At the r2SCAN+rVV10 level, a freestanding (001)-oriented ZrO2 thin film 6 cation layers thick, cut from the ferroelectric orthorhombic Pca2_1 phase (polar axis along c, 1×2 supercell (53 Å²) with 2 OH⁻ adsorbed on the positive surface and 2 H⁺ on the negative surface, 2 La substituting for Zr and 1 oxygen vacancy, dopants in the outermost cation layer of the negative polar surface) (remark: not checked against measurements) shows a solution energy (taking up hexagonal La2O3 and giving off monoclinic ZrO2) of -0.724 eV per La.
According to transition-state theory on HSE06-D3(BJ)//r2SCAN+rVV10 with a CCSD(T) cluster correction, the etch step (*C)3CH + H2O(g) → (*C)2CH(OH) + *CH (H2O breaking the C-C back bond) on H-terminated diamond(111), one H per top-layer C atom (0.88 nm² supercell) (remark: r2SCAN+rVV10 missed its lab check on barriers) has a log10 of the rate of crossing the barrier in s⁻¹ (from the gas at 1 Torr, per free site, 25 °C) of -110.3, a log10 of the rate of crossing the barrier in s⁻¹ (from the gas at 1 Torr, per free site, 250 °C) of -61.7, a log10 of the rate of crossing the barrier in s⁻¹ (from the gas at 1 Torr, per free site, 600 °C) of -35.7 and a log10 of the rate constant of crossing the barrier in s⁻¹ (from the adsorbed state, 25 °C) of -104.6.
According to PBEsol on HSE06 geometries, the O-Ga pair (O_i–Ga_In) in bixbyite indium(III) oxide in Ia-3, cubic (charge +1, spin 1/2, on the In site with 6 O at a mean 2.19 Å, about C1 symmetry, nucleus: O with 1 Ga at 1.96 Å and 3 In at 2.18 to 2.29 Å, 2.57 Å from the atom with the most spin) (remark: the sign means little, as η is near 1) has a quadrupole coupling eQVzz/h of ¹⁷O of 2.09 MHz.
At the rev-vdW-DF2//r2SCAN+rVV10 level, the reaction N-H* + SnMe(NMe2)3 → N-SnMe(NMe2)2* + HNMe2 (first ligand exchange) on β-Si3N4(0001) with 6.0 NH2 and 6.0 NH per nm² (1.50 nm² cell) (remark: not checked against measurements) shows an adsorption energy before reaction (negative if bound) of -0.67 eV, a reaction energy (from the separated reactants to the separated products) of -0.49 eV, a reaction energy (from the separated reactants to the separated products, at the best site found) of -0.65 eV, a reaction energy (from the separated reactants to the adsorbed products, before desorption) of -0.93 eV and a desorption energy of the gaseous product of 0.44 eV.
At the ωB97M-V/SMD//B3LYP-D4 with no outer waters level, [Hf(C6H8N3O2)(OH)3(H2O)] dissolved in water (capped octahedral, singlet, ligand bound by 1 amine N, 1 carboxyl O and 1 ring N, protonated at ring N; ligand, in any protonation state: L-histidinate) shows an intrinsic atomic orbital charge on Hf of 1.66 e, an intrinsic atomic orbital charge on the L-histidinate ligand of -0.27 e, a mean intrinsic atomic orbital charge per hydroxide ligand of -0.52 e, an intrinsic atomic orbital charge on the water ligand of 0.16 e and an intrinsic atomic orbital charge on the most positive H of 0.427 e.
According to PBE0-D3(BJ)/SMD//B3LYP-D4 with no outer waters, the aqueous conversion of [Ce(C6H6NO6)(H2O)5] (distorted capped square antiprismatic, doublet, ligand bound by 1 amine N and 3 carboxyl O) to [Ce(C6H6NO6)(H2O)4] (dodecahedral, doublet, ligand bound by 1 amine N and 3 carboxyl O) (balanced by liquid water; ligand, in any protonation state: nitrilotriacetate) (remark: not checked against measurements) has a standard Gibbs energy change at 25 °C of -6.7 kJ/mol.
At the rev-vdW-DF2 level, the reaction Ni(iPr-dad)* → Ni* + iPr-dad* on Ni/Si-terminated NiSi(010) (axes b < a < c) (iPr-dad: 1,4-diisopropyl-1,4-diazabutadiene) (remark: this method missed its lab check; the surface itself rearranges) shows an activation barrier from the adsorbed reactant of 0.43 eV.
At the RPBE level, a single zinc adatom at an A-type step, with its square microfacet, on Cu(111) shows an energy at the step's foot relative to the terrace of -0.372 eV.